Calculated properties

a-Pt0.50Si0.50/Si (contact sample 2, dopant: Sb_Si, plane 2, site 4, NN: 4 Si) was studied in a tunnelling model on HSE06 + spin-orbit coupling, where its decimal logarithm of the specific contact resistivity in ohm cm² equals -8.89.

Within a tunnelling model on HSE06 + spin-orbit coupling, an amorphous Ti0.62(Si,Ge)0.38 contact to Si0.5Ge0.5 with As substituting for Si in the film (site 1 of sample 3, neighbours: 4 Ti, 3 Ge) is found to have a decimal logarithm of the specific contact resistivity in ohm cm² of -8.76.

Within a tunnelling model on HSE06 + spin-orbit coupling, a-Ti0.33Si0.67/Si (contact sample 2, dopant: In_Si, plane 2, site 1, NN: 4 Si) is found to have a decimal logarithm of the specific contact resistivity in ohm cm² of -8.82.

a-Ti0.33(Si,Ge)0.67/Si0.5Ge0.5 contact sample no. 3 with P_Ge at film site no. 5 (3 Ti + 2 Si coordination) was studied in a tunnelling model on HSE06 + spin-orbit coupling, where its decimal logarithm of the specific contact resistivity in ohm cm² equals -8.84.

Within a tunnelling model on HSE06 + spin-orbit coupling, the B-for-Si substitution in layer 2 of a-Ti0.50Si0.50/Si interface sample 7 (site 4, NN: 1 Ti + 4 Si) is found to have a decimal logarithm of the specific contact resistivity in ohm cm² of -8.85.

Sn substituting for Si in atomic plane 3 of the interface between amorphous Ti0.33(Si,Ge)0.67 and Si0.5Ge0.5 (site 2, coordinated by 1 Ge and 3 Si, sample 4) was studied in a tunnelling model on HSE06 + spin-orbit coupling, where its decimal logarithm of the specific contact resistivity in ohm cm² equals -8.88.

Within a tunnelling model on HSE06 + spin-orbit coupling, a-Ni0.50Si0.50/Si (contact sample 3, dopant: As_Si, plane 2, site 1, NN: 4 Si) is found to have a decimal logarithm of the specific contact resistivity in ohm cm² of -9.22.

Within a tunnelling model on HSE06 + spin-orbit coupling, wide sample 1 of the contact of amorphous Ti0.50Si0.50 on silicon with Si replaced by Sb at plane 5, site 8 (4 Si neighbours) is found to have a decimal logarithm of the specific contact resistivity in ohm cm² of -9.46.

Within a tunnelling model on HSE06 + spin-orbit coupling, Sb for Si in the film (site 22, with 7 Ti, 1 Ge and 1 Si as neighbours) at a contact of amorphous Ti0.50(Si,Ge)0.50 on Si0.5Ge0.5, wide sample 4 is found to have a decimal logarithm of the specific contact resistivity in ohm cm² of -8.81.

the Al dopant occupying Si site 4 in the film of an a-Ti0.62(Si,Ge)0.38-on-Si0.5Ge0.5 contact (coordination 6 Ti + 2 Ge + 2 Si, sample 4) was studied in a tunnelling model on HSE06 + spin-orbit coupling, where its decimal logarithm of the specific contact resistivity in ohm cm² equals -8.89.